First-principles data

[LAK on r2SCAN geometries] non-crystalline Ga-Zn oxide of metal composition Ga:Zn = 1:1, Ga atom (bonded to 4 O; 2.62 Å from the defect) at interstitial H (charge -1; as a hydroxyl; nearest metals Zn at 2.4 Å, Zn at 2.5 Å, Ga at 2.6 Å, Ga at 2.7 Å and Zn at 2.7 Å) (remark: such values missed their lab check; a learned potential made the glass; metals trap two of the electrons; includes a lasting rearrangement of the glass; the sign means little, as η is near 1): ⁷¹Ga quadrupole coupling constant (C_Q) = -6.3 MHz
[PBEsol + defect scattering theory] PdSi (No. 62), rearranged defect that replaces one Pd with C (remark: not checked against measurements; less reliable, as a host atom has left its site): orientationally averaged specific residual resistivity (dilute limit) = 34.4 μΩ cm per at.%
[hybrid DFT (HSE06)] monoclinic HfO₂, oxygen-site carbon adjacent to hafnium-site yttrium, charge 0, spin 1/2, on the O site with 3 Hf at a mean 2.08 Å, about C1 symmetry, nucleus: Hf with 7 O at 2.04 to 2.24 Å, 3.15 Å from the atom with the most spin (remark: the isotropic part lacks core polarization): isotropic hyperfine coupling constant of ¹⁷⁷Hf = 23.8 MHz, axial part (A∥ − A_iso)/2 of the ¹⁷⁷Hf hyperfine tensor = 1.65 MHz
[r2SCAN+rVV10//rev-vdW-DF2] reaction Al(CH3CH(CH2)CH3)2* + ZrCp2Cl2* → Al(CH3CH(CH2)CH3)2Cl* + ZrCp2Cl* on Al-terminated D023-ZrAl3(110) (remark: the same calculation in rev-vdW-DF2 missed its lab check): energy barrier measured from the isolated adsorbed reactants = 0.65 eV
[r2SCAN+rVV10 on rescaled r2SCAN geometries] NbSi₂ (No. 180), bound C–vacancy pair, with the vacancy on the Nb site,, C with 4 Si neighbors, incl. vacancy formation, μ_C from diamond, μ_Nb from pure Nb (remark: not checked against measurements): solution energy E_sol excluding zero-point energy = 5.80 eV
[rev-vdW-DF2] interstitial S in the subsurface of Sc-terminated ScSi(010), axes c < a < b, 1.7×10¹⁴ S atoms/cm², most stable site at most 2.15 Å deep (remark: run without spin, though it may be magnetic; metastable, as a structure with a displaced host atom lies over 1 eV lower): maximum host-atom displacement Δr_max = 0.83 Å, host-lattice strain energy = 2.86 eV
[PBEsol on r2SCAN geometries] rearranged form of amorphous SiO2 with OH, then modified (added HCl: 1.4 per nm²), recoil ejection of H2O from the surface, kick along the outward normal to the group H2O as a whole, which has no covalent bonds to the surface and whose O lies 2.30 Å below the highest atom, 1.45 nm² cell at 0 K (remark: not checked against measurements; a learned potential made the glass): unrelaxed removal energy of neutral H₂O (all atoms fixed) = 1.01 eV
[LAK on r2SCAN geometries] non-crystalline In-Ga oxide of metal composition In:Ga = 2:1, O atom (bonded to 3 In and 1 Ga; 3.24 Å from the defect) at an O vacancy holding one H (charge -1; as H on metal; the missing O was bonded to 2 In and 1 Ga; nearest metals Ga at 1.8 Å, In at 2.0 Å, In at 2.4 Å, In at 3.4 Å and In at 3.5 Å) (remark: such values missed their lab check; a learned potential made the glass; it may ionize in a larger cell; metals trap two of the electrons, and in HSE06 such forms are almost never as stable as charge +1; includes a lasting rearrangement of the glass): ¹⁷O QCC (C_Q) = 3.90 MHz
[HSE06 on r2SCAN geometries] In-Ga-Zn oxide (amorphous, 2:3:1 metal atomic ratio), O atom (bonded to 2 In and 1 Zn; 2.88 Å from the defect) at an O vacancy (charge +2; the missing O was bonded to 2 Ga and 1 Zn; nearest metals Ga at 2.0 Å, Zn at 2.1 Å, Zn at 2.7 Å, Ga at 3.2 Å and Ga at 3.2 Å) (remark: such values missed their lab check; a learned potential made the glass; includes a lasting rearrangement of the glass): ¹⁷O QCC (C_Q) = 6.72 MHz
[r2SCAN with HSE06 band edges] luzonite AlGa₃As₄, gallium-site nickel, ordered alloy (remark: less sure for a partly filled d or f shell; a charge may not be stable; this method missed its lab check): (-/2-) CTL above the VBM = 1.42 eV, (-/2-) CTL below the CBM = 0.26 eV
[rev-vdW-DF2 on r2SCAN+rVV10 geometries] glassy SnO₂, one Ne atom (remark: not checked against measurements; a learned potential made the glass): 5-cell median of the bottleneck energy on the easiest permeation path through the glass, relative to the permeant in vacuum = 2.95 eV, migration barrier from the lowest-energy site to the highest saddle point on the most favorable path through the glass, median across 5 simulation cells = 2.23 eV
[r2SCAN on r2SCAN+rVV10 geometries] glassy ZnSnO₃, reaction Zn-O + H2O → Zn-OH + H-O of one molecule with one Zn-O bond, lowest among the bonds of this kind examined (remark: barely checked against measurements; a learned potential made the glass; probably about 0.2 eV too low, to judge by coupled cluster on molecules; the search is unsure in glasses with a metal; includes a lasting rearrangement of the glass): ΔE‡ (relative to the separated gas molecule and glass) = 0.20 eV
[DFT (r2SCAN)] polar orthorhombic (Pca21) HfO2 with Sn on 6.25% of the cation sites, (111) film at 0% biaxial strain, one quasi-random Hf30Sn2O64 cell, uniform polarization reversal with oxygen crossing the cation planes, through Pbcm (remark: not checked against measurements): barrier height for polarization switching = 183.4 meV per formula unit, energy offset of the reversed-polarization state from the starting state, without dopant migration = 0.1 meV per formula unit, spontaneous polarisation along c, taken as half the switched charge = 71.2 μC/cm²
[rev-vdW-DF2] reaction SiClF* → SiF* + Cl* on Si-terminated ZrSi₂(021) (axes c < a < b) (remark: the barrier may be too low, as DFT didn't follow the whole path; the saddle is mainly another motion than the bond's breaking): transition-state Si–Cl bond length for the bond being broken = 2.28 Å, absolute value of the transition-state imaginary frequency, frozen slab = 18 cm^-1, transition-state net Bader charge of the adsorbate = -0.42 e, change in forward activation energy on including zero-point energy = -0.01 eV
[HSE06 on r2SCAN geometries] non-crystalline In-Zn oxide of metal composition In:Zn = 1:5, O atom (neighbours Zn at 2.07 Å (which has 4 O), In at 2.11 Å (4 O), In at 2.12 Å (4 O), Zn at 2.23 Å (4 O); 2.32 Å from the defect) at an O vacancy (charge +2; the missing O was bonded to 3 In and 1 Zn; nearest metals In at 2.3 Å, In at 2.4 Å, In at 2.7 Å, Zn at 2.8 Å and Zn at 3.2 Å) (remark: such values missed their lab check; a learned potential made the glass): ¹⁷O QCC (C_Q) = 4.84 MHz, EFG asymmetry parameter η = 0.25
[optB88-vdW//rev-vdW-DF2] elementary step AlH(CH₃)₂* → Al(CH₃)₂* + H* on Al₃Sc(111) (Al/Sc termination, N(CH₃)₂ precoverage 4.3 nm⁻²), slab cell with a surface area of 1.16 nm² (remark: this method puts whole depositions too far uphill): ΔE_rxn (species adsorbed separately) = -0.04 eV